Calculated properties

We ran r²SCAN on defect complex V_O + 2 H near the heterointerface of an amorphous HfO$_{2}$ film on amorphous SiO$_{2}$ (5.5 Å from interface 1 on the amorphous HfO$_{2}$ side) (remark: one site in one model; shallow levels aren't counted; the passivant doesn't stay bonded at the defect) and found that its stable defect charge at E$_{F}$ − E$_{V}$ = 0, with E$_{V}$ that of a-HfO$_{2}$ is 4 e and its q at E$_{F}$ = E$_{CBM}$ of amorphous HfO$_{2}$ is 0.00 e.